{"formula": "Tl2Mn3F8", "sg": "C2/m", "case": "(100) surface", "xc": "r2SCAN+U+rVV10", "E_vac − E_CBM (semilocal DFT) [eV]": 1.70, "semilocal ionisation potential IP = E_vac − EV [eV]": 4.74}